Simulation summary

Crystal, Symmetry, System, Theory, Remark, Volume [Å³/atom]
CH₄N₂Se, No. 129, P = 2 GPa, MACE-MPA-0+D3(BJ) (machine-learned potential), doubtful: it relaxed to a cell whose proportions differ from the given one's by over 8%, 11